HfTlCsO₃ (Cmcm); r2SCAN; volume 22.1 Å³ per atom